{"formula": "beta-Cr2N", "case": "under biaxial strain of +0.75% in the (0001) plane", "xc": "GGA-PBEsol", "lattice parameter a [Å]": 4.753, "c [Å]": 4.324, "mass per unit volume [g/cc]": 6.948, "mean nearest-neighbour (NN) spacing [Å]": 1.904, "distance from nitrogen to the closest atom in its first coordination shell [Å]": 1.899, "longest N bond length in the first coordination shell [Å]": 1.923, "experimental value": "unstrained Cr2N (hexagonal, P-31m): a = 4.76, c = 4.438 Å, density = 6.51 g/cm³ (theoretical)"}
{"formula": "HfMoN3Zr", "sg": "P3m1, No. 156", "case": "under biaxial strain of +2.4% in the (0001) plane", "xc": "DFT-LDA", "lattice parameter a [Å]": 3.103, "c [Å]": 15.92, "mass per unit volume [g/cc]": 10.20, "mean nearest-neighbour (NN) spacing [Å]": 2.205, "distance from zirconium to the closest atom in its first coordination shell [Å]": 2.243, "longest Zr bond length in the first coordination shell [Å]": 2.301}
{"formula": "AsGa6Sb5", "sg": "Cm, No. 8", "xc": "r²SCAN", "lattice parameter a [Å]": 15.91, "unit-cell parameter b [Å]": 4.271, "c [Å]": 10.21, "mass per unit volume [g/cc]": 5.490, "mean nearest-neighbour (NN) spacing [Å]": 2.588, "∠(a, c) of the conventional cell [°]": 105.9}
{"formula": "Ti2SiGe", "sg": "P21/m", "case": "+0.5% biaxial strain in the (001) plane", "xc": "GGA-PBEsol", "lattice parameter a [Å]": 5.047, "unit-cell parameter b [Å]": 3.651, "c [Å]": 13.36, "mass per unit volume [g/cc]": 5.391, "mean nearest-neighbour (NN) spacing [Å]": 2.508, "distance from silicon to the closest atom in its first coordination shell [Å]": 2.400}
{"formula": "zincblende AlAs", "sg": "F-43m, No. 216", "case": "uniaxial strain ∥ [111]: -1.5%", "xc": "GGA-PBEsol", "lattice parameter a [Å]": 5.666, "mass per unit volume [g/cc]": 3.723, "mean nearest-neighbour (NN) spacing [Å]": 2.442, "distance from arsenic to the closest atom in its first coordination shell [Å]": 2.442, "longest As bond length in the first coordination shell [Å]": 2.457, "average strain perpendicular to the loading direction [%]": 0.330, "experimental value": "unstrained AlAs (cubic, F-43m): a = 5.63 Å; unstrained AlAs (zincblende, F-43m): density = 3.7 g/cm³ (298 K)"}
{"formula": "Ge3Sn2Te5", "sg": "C2/m, No. 12", "case": "under biaxial strain of +1.5% in the (001) plane", "xc": "GGA-PBEsol", "lattice parameter a [Å]": 14.46, "unit-cell parameter b [Å]": 4.341, "c [Å]": 10.39, "mass per unit volume [g/cc]": 6.391, "mean nearest-neighbour (NN) spacing [Å]": 2.989, "distance from germanium to the closest atom in its first coordination shell [Å]": 2.946}
{"formula": "MoB2", "sg": "P63/mmc", "case": "+4.5% biaxial strain in the (11-20) plane", "xc": "GGA-PBEsol", "lattice parameter a [Å]": 2.988, "c [Å]": 8.043, "mass per unit volume [g/cc]": 6.500, "mean nearest-neighbour (NN) spacing [Å]": 1.984, "distance from molybdenum to the closest atom in its first coordination shell [Å]": 2.334, "longest Mo bond length in the first coordination shell [Å]": 2.408, "experimental value": "unstrained MoB2 (hexagonal, P6/mmm): density = 7.78 g/cm³ (theoretical density)"}
{"formula": "CdS3Si", "case": "freestanding sheet", "xc": "rev-vdW-DF2", "lattice parameter a [Å]": 3.490, "mean nearest-neighbour (NN) spacing [Å]": 2.431, "thickness between the outermost atoms [Å]": 6.271}
{"formula": "MoS6TiW", "case": "freestanding sheet, uniaxial strain εyy = -0.5%, y in-plane and ⊥ shortest lattice vector", "xc": "GGA-PBE", "lattice parameter a [Å]": 3.230, "unit-cell parameter b [Å]": 16.78, "mean nearest-neighbour (NN) spacing [Å]": 2.405, "thickness between the outermost atoms [Å]": 3.199, "distance from sulfur to the closest atom in its first coordination shell [Å]": 2.383, "longest S bond length in the first coordination shell [Å]": 2.498}
{"formula": "GeO4Si", "sg": "C2, No. 5", "case": "under biaxial strain of +1.6% in the (001) plane", "xc": "DFT-LDA", "lattice parameter a [Å]": 4.970, "unit-cell parameter b [Å]": 9.014, "c [Å]": 8.246, "mass per unit volume [g/cc]": 2.962, "mean nearest-neighbour (NN) spacing [Å]": 1.641, "distance from silicon to the closest atom in its first coordination shell [Å]": 1.604}
{"formula": "AlGaP2", "sg": "P3m1, No. 156", "case": "uniaxial strain ∥ [11-20]: -1%", "xc": "GGA-PBEsol", "lattice parameter a [Å]": 3.847, "c [Å]": 6.343, "mass per unit volume [g/cc]": 3.262, "mean nearest-neighbour (NN) spacing [Å]": 2.352, "distance from gallium to the closest atom in its first coordination shell [Å]": 2.353, "longest Ga bond length in the first coordination shell [Å]": 2.363}
{"formula": "MoS4W", "case": "freestanding sheet", "xc": "GGA-PBEsol", "lattice parameter a [Å]": 3.144, "unit-cell parameter b [Å]": 5.445, "mean nearest-neighbour (NN) spacing [Å]": 2.394, "thickness between the outermost atoms [Å]": 3.127, "distance from sulfur to the closest atom in its first coordination shell [Å]": 2.392, "longest S bond length in the first coordination shell [Å]": 2.399}